When CaLa3Mg4 in Pmmm is calculated with r2SCAN meta-GGA, the interband ε2 at 0.5 eV is 66, the interband ε2 at 0.75 eV is 44, the interband ε2 at 1 eV is 36, the interband ε2 at 1.25 eV is 30, the interband ε2 at 1.5 eV is 23 and the interband ε2 at 2 eV is 16.